## tetragonal ordered Cd0.25Hg0.5Zn0.25S(100) surface in I-42m, #121, 5.7 Å thick film
r2SCAN results
electron affinity: 4.9 eV

## tetragonal Ti4AuIn3(110) surface in P4/mmm, #123, 6.2 Å thick film
HISS results
computed band gap: 0.0 eV

## orthorhombic Nb2VIr5 in Amm2, #38
PET-OMat-S (machine-learned potential) results
bulk modulus: 273 GPa

## tetragonal HfS(110) surface in I4_1md, #109, 11.9 Å thick film
r2SCAN+SOC results
electron affinity: 2.8 eV

## Co2Cu5 in R-3m
PBEsol results
energy of formation: 0.0 eV/atom

## rhombohedral Ta4Mo3 in R-3m, #166
r2SCAN results
density of states within about 0.4 eV of the Fermi level: 0.767 states/eV per atom

## triclinic CaGe2O5 in P-1, #2, H_{O} defect (site 1 of 5), site fraction 1/20
r2SCAN results
net spin moment of the cell: 1 μB
largest spin moment on one atom: 0.154 μB

## tetragonal BaLa2FeS5 in I4/mcm, #140, Al_{Fe} defect, site fraction 1/4
r2SCAN+rVV10 results
net spin moment of the cell: 11 μB
largest spin moment on one atom: 3.253 μB

## Hf2PtNiSi2 in R3m, (11-20) surface, 4.2 Å film
LDA results
remark: doubtful: it includes the strain energy of another functional's geometry
surface energy: 2.3 J/m2

## cubic MgHfCuZn(110) surface in F-43m, #216, 9.0 Å thick film
mBEEF results
work function: 4.3 eV

## monoclinic Zr3W3C5 in Cm, #8
r2SCAN results
energy of formation: -0.5 eV/atom

## TaCoAl2 in P4/mmm, (110) surface, 8.0 Å film
r2SCAN results
density of states within about 0.2 eV of the Fermi level: 0.329 states/eV per atom
spin polarisation near the Fermi level: 25.02 %
largest spin moment on one atom: 1.282 μB